According to DFT-r2SCAN, Cu6AgGa6 (Immm) has a mean net atomic charge of Cu from Bader analysis of -0.18 e, a mean net atomic charge of Ag from Bader analysis of 0.06 e and a mean net atomic charge of Ga from Bader analysis of 0.17 e.